Computed values

Task: estimate the PBE0-D3(BJ)/SMD//B3LYP-D4 result for the Ge(GeH$_3$)$_2$F-H + HO$_2$⁻ reaction (aqueous Ge–H oxidation, Ge cluster model) (stepwise oxidative pathway, 1 M etchant, 3 added explicit waters) (remark: this method missed its lab check; no saddle was found, so a constrained structure stands in for it).
Answer: free energy of the Ge–O bond-forming transition state TS1 relative to the isolated reactants at 25 °C 19.3 kJ/mol

Task: estimate the HSE06+rVV10 on r2SCAN+rVV10 geometries result for one Pd atom on free-standing monolayer 1H-MoTe2 with O in place of one Te of the upper face (remark: the same calculation in r2SCAN+rVV10 missed its lab check).
Answer: binding strength at the deepest site, measured from the isolated atom (positive if bound) 2.47 eV, penetration transition-state energy vs. free atom -0.84 eV, ΔE$_{min}$ (ref. adatom on pristine sheet) 0.04 eV and energy difference between the penetration transition state and an adatom on the pristine sheet, positive if the transition state is higher 1.67 eV

Task: estimate the transition-state theory on optB88-vdW//r2SCAN+rVV10 result for the reaction [I]* + HfCl4 → Cl* + [I]HfCl3 at a full inhibitor layer of iodoethane (bound by EtI → C2H4* + I* + ½ H2; 2.7 per nm²) on bare W(110) (1.48 nm² cell, gas at 10 Pa) (remark: not checked against measurements; no saddle was found; the products lie above the transition state; with estimated vibrations).
Answer: log10 of the reaction probability per surface collision at 250 °C -6.8

Task: estimate the HSE06 result for Pca2₁ ZrO$_2$ with Ga on 3.12% and Nb on 3.12% of the cation sites (mechanically free, single Zr$_{30}$GaNbO$_{64}$ SQS, monodomain, long axis as 1, polarization as 3, sign of P taken from the fluorite reference) (remark: not checked against measurements).
Answer: e33 -1.58 C/m², e31 -2.60 C/m², e32 -2.03 C/m², e15 -0.43 C/m² and e24 0.70 C/m²

Task: estimate the RPBE on rescaled rev-vdW-DF2 geometries result for interstitially dissolved H in the subsurface region of CoSi$_2$(110) terminated by Co and Si (1.2 hydrogen atoms per nm², in the most stable of the sites lying up to 2.15 Å under the surface) (remark: the same calculation in rev-vdW-DF2 missed its lab check on pure metals).
Answer: absorption energy per H atom with respect to H$_2$ gas (negative when exothermic) 0.89 eV and relative energy (on-surface hydrogen taken as zero) 1.01 eV

Q: What does LDA on r2SCAN+rVV10 geometries give for a Pca2_1 ZrO$_2$ (001) slab in vacuum (6 cation layers) (polar axis c, 1×2 cell, with 2 × (OH⁻ added on the positive face and H⁺ added on the negative face), doped with 1 Al for Zr and 1 interstitial H per 53 Å² cell, dopants in the outermost cation layer at the polarization's negative face) (remark: not checked against measurements)?
A: The dissolution energy of aluminium from α-alumina and H$_2$O, with monoclinic ZrO$_2$ as by-product is -0.925 eV per Al.

Q: What does DD-RSH-CAM give for N on O's site in rutile GeO2 (P42/mnm)?
A: The r$_{min}$(N–O), charge state q = +1 is 1.54 Å, the displacement of N from the lattice site in charge state +1 is 0.32 Å, the r$_{min}$(N–Ge), charge state q = 0 is 1.92 Å, the displacement of N from the lattice site in charge state 0 is 0.03 Å, the r$_{min}$(N–Ge), charge state q = -1 is 1.82 Å and the displacement of N from the lattice site in charge state -1 is 0.00 Å.

Task: estimate the B2GP-PLYP-D3(BJ)//ωB97X-D3(BJ) result for the gas-phase EI fragmentation CF$_3$COF + e⁻ → [CF$_3$CO]⁺ + F + 2e⁻ (parent molecule: trifluoroacetyl fluoride) (remark: this method's mean absolute error is over its lab check's limit).
Answer: reaction threshold energy from thermochemistry at 0 K 13.58 eV

Q: What does scalar-relativistic r2SCAN give for an isolated pair of neutral K and Ti atoms (lowest electronic state found, relative to the separate atoms) (remark: not checked against measurements)?
A: The pair interaction energy at an interatomic distance of 0.2 Å is 8078.2 eV, the pair interaction energy at an interatomic distance of 0.25 Å is 5154.8 eV, the pair interaction energy at an interatomic distance of 0.3 Å is 3391.4 eV, the pair interaction energy at an interatomic distance of 0.35 Å is 2321.9 eV, the pair interaction energy at an interatomic distance of 0.4 Å is 1640.0 eV and the pair interaction energy at an interatomic distance of 0.45 Å is 1188.9 eV.

Task: estimate the LAK on r2SCAN geometries result for a Zn atom (bonded to 4 O at 1.88 to 2.00 Å) in amorphous InGaZnO4 of low density (5.24 g/cm³) (defect-free, quenched sample 1) (remark: such values missed their lab check; a learned potential made the glass).
Answer: ⁶⁷Zn quadrupolar coupling constant C_Q -16.3 MHz

Task: estimate the r2SCAN+rVV10 result for the etch step (*O)3SiF + PF3(g) → (*O)2SiF2 + *OPF2 (PF3 breaking the Si-O back bond) on amorphous SiO2 with 4.1 OH per nm² (at the Si that starts bonded to F at 1.58, O at 1.60, O at 1.61 and O at 1.63 Å, whose 1.63 Å bond breaks, 1.45 nm² cell) (remark: one patch of a glass that a learned potential made; one site of one small amorphous model; the reference surface relaxed to a lower form; the surface is metastable, as it has a lower form; charges from the smooth valence density).
Answer: net charge of the gas-derived atoms at the transition state from Bader analysis -0.12 e and net charge of the gas-derived atoms from Bader analysis of the adsorbed product state -0.08 e

Q: What does scalar-relativistic r2SCAN give for a neutral Ni atom interacting with a neutral Lu atom in vacuum (lowest-lying state found, unrestricted orbitals)?
A: The 2M_S at R = 0.7 Å is 3, the 2M_S at R = 0.8 Å is 3, the 2M_S at R = 0.9 Å is 1, the 2M_S at R = 1 Å is 1, the 2M_S at R = 1.1 Å is 1 and the 2M_S at R = 1.2 Å is 1.

Q: What does RPBE on r2SCAN+rVV10 geometries give for one Ti atom on free-standing monolayer 1H-WS2 with a vacancy of one W and three of its S neighbours (cut from the upper face) (remark: the same calculation in r2SCAN+rVV10 missed its lab check)?
A: The binding strength at the deepest site, measured from the isolated atom (positive if bound) is 6.74 eV, the penetration transition-state energy vs. free atom is -6.69 eV, the ΔE$_{min}$ (ref. adatom on pristine sheet) is -5.20 eV and the energy difference between the penetration transition state and an adatom on the pristine sheet, positive if the transition state is higher is -5.15 eV.

Task: estimate the r2SCAN result for an K atom dissolved interstitially in amorphous SiOCN with 11% H content (q = +1, cell-to-cell mean) (remark: the glass is a bond-switching model).
Answer: Bader atomic charge of K at the TS of the hop 0.88 e, transition-state total magnetic moment for migration 0 Bohr magnetons, distance from K to its nearest atom at the transition state of migration 2.47 Å and E$_{strain}$ of the glass (transition state of migration) 0.54 eV

Q: What does rev-vdW-DF2 give for the band of the antisymmetric N-H stretch of weakly hydrogen-bonded NH2 bonded to Al (3 modes per cell) at the reacting site before the step N-H* + Hf(NEtMe)4 → N-Hf(NEtMe)3* + HNEtMe on (NH$_2$ + H)/AlN(10$\bar{1}$0) at full coverage (one NH$_2$ atop each surface Al, one H atop each surface N) (slab model with a cell area of 0.9 nm²) (remark: not checked against measurements)?
A: The IR band intensity per simulation cell (electric field along the surface normal) is 1.0 km/mol.

Task: estimate the rev-vdW-DF2 result for cyclo[C(CHC)CHCHCHCHCH](ads) on Ru(10$\bar{1}$1).
Answer: smallest bond length between C of the adsorbate and Ru of the surface 2.07 Å and max. C-C bond length (adsorbate) 1.47 Å

Task: estimate the r2SCAN+rVV10 result for a 2-atom Mn cluster on bare monoclinic HfO2(-111) (lowest flat-lying form).
Answer: smallest Mn-Mn separation within the cluster 2.96 Å, distance to the nearest surface O atom 2.15 Å, net Bader charge of the cluster 0.75 e, cluster net spin magnetic moment from Hirshfeld analysis 0.0 Bohr magnetons and adhesion energy relative to the free cluster frozen in its supported geometry (positive = bound) 3.26 eV

Task: estimate the optB88-vdW//rev-vdW-DF2 result for Si-terminated IrSi(011) slab (axes b < a < c) carrying adsorbed IrCl (remark: the same calculation in rev-vdW-DF2 missed its lab check).
Answer: formation energy w.r.t. Ir(s) + HCl(g) + H$_2$(g) -0.34 eV

Task: estimate the RPBE//r2SCAN+rVV10 result for the etch step (*Si)2SiF2 + F2(g) → (*Si)SiF3 + *SiF (F2 breaking the Si-Si back bond; once the site has reacted with 1 F2) on Si(111) with every top Si atom bearing a single F (in-plane supercell area: 1.15 nm2) (remark: not checked against measurements; an adsorbed atom ends beneath the surface; an adsorbed atom starts beneath the surface).
Answer: ΔE$_{rxn}$ (separated reactants → product, most favourable site found) -6.45 eV

Task: estimate the ωB97M-V/SMD//B3LYP-D4 with no outer waters result for aqueous [MoO3(H2SiO4)]²⁻ (tetrahedral, singlet, ligand bound by 1 O, protonated at O ×2; ligand, in any protonation state: silicate).
Answer: Mo partial atomic charge (IAO) 1.87 e, Σq_IAO over the H$_2$SiO$_4$ ligand -1.42 e, average oxo ligand charge (IAO) -0.82 e and maximum hydrogen IAO charge 0.409 e

Task: estimate the r2SCAN ΔSCF on r2SCAN+rVV10 geometries result for a C atom (bonded to H and 2 C; 3.0 Å above the adsorbate-free surface's top heavy atom) of intact adsorbed pyridine on bare C54-TiSi2(001) (coverage 0.64 per nm²) (remark: its lab check passed, but had no case like this; the thin slab distorts; the surface is metastable, as it has a lower form).
Answer: Fermi-referenced C 1s XPS binding energy calibrated to a single measured peak 284.35 eV

Task: estimate the RPBE//rev-vdW-DF2 result for the surface reaction N$_2$H$_4$* + O* ⟶ NH$_2$NH* + OH* on the Mo(111) slab (remark: the top lies below the separated reactants or products).
Answer: ΔE‡ from the separately adsorbed reactants -0.02 eV

Q: What does r2SCAN give for O_i defect in amorphous Ga-Zn oxide, cation ratio Ga:Zn = 1:5 (at the position where it settles into a peroxide moiety at charge 0, one O threefold coordinated by Zn at 2.01, 2.05 and 2.08 Å, the other twofold at 2.00 and 2.14 Å) (remark: a learned potential made the glass; not checked against measurements, and a related check on crystals missed; a single hole may be bound too weakly; one site in one model; a lower form of another sort isn't counted)?
A: The E$_{CBM}$ - E(1−/0) is 0.55 eV and the E(1−/0) - E$_{VBM}$ is 0.82 eV.

Q: What does RPBE-D3//r2SCAN+rVV10 give for Ga(NMe2)3 adsorbed on hydroxylated wurtzite ZnO(10-10), with 3.0 terminal OH, 3.0 bridging OH and 3.0 H2O per nm² (coverage 0.75 per nm², intact) (remark: not checked against measurements; counts from the monomer, though the vapour can be largely dimers; at best metastable, as a reacted form is lower in r2SCAN+rVV10; a bond of the surface opens)?
A: The energy of adsorption, negative when adsorption is favorable is -1.57 eV.